Calculated properties

* Li2W2CN2 [P63/mmc]: r²SCAN volume 9.2 Å³/atom
* Os2Te3Se [R-3]: r²SCAN formation energy per atom -0.10 eV/atom
* Cs₃BiCl₆ (cesium bismuth chloride) [R3̄c]: r²SCAN+rVV10 formation energy per atom -1.96 eV/atom
* ThRuTe (thorium ruthenium telluride) [F4̄3m]: r²SCAN (remark: the crystal is unstable) energy required to release solid Te 1.00 eV/atom